First-principles data

crystal	system	functional	remark	In 3d core-level binding energy shift relative to the In average in the defect-free film [eV]
amorphous InGaZnO4 of low density (5.53 g/cm³)	In atom (with a share of the trapped electrons; neighbours O at 2.22, 2.23 and 2.26 Å; H at 1.82 Å; nearest metal In at 2.84 Å; 1.82 Å from the defect) at an O vacancy with one H 2.5 Å away (charge -1; as H on metal; the missing O was bonded to 4 In; the metals nearest to the vacant site are In at 1.9 Å, In at 2.0 Å, In at 2.5 Å, In at 2.7 Å and Ga at 3.6 Å)	r²SCAN ΔSCF	not checked against measurements; a learned potential made the glass; metals trap two of the electrons, and in HSE06 such forms are almost never as stable as charge +1; includes a lasting rearrangement of the glass; without the cell's charged background, about 0.2 eV higher per unit of positive charge	-0.25
amorphous In-Ga oxide (In:Ga = 1:1)	In atom (neighbours O at 2.08, 2.08, 2.13, 2.19 and 2.23 Å; nearest metal Ga at 3.00 Å; 2.73 Å from the defect) at interstitial H (charge +1; as a hydroxyl; nearest metals Ga at 2.3 Å, Ga at 2.5 Å, In at 2.7 Å, In at 2.8 Å and Ga at 3.3 Å)	LAK ΔSCF on r²SCAN geometries	not checked against measurements; a learned potential made the glass; includes a lasting rearrangement of the glass; without the cell's charged background, about 0.2 eV higher per unit of positive charge	0.42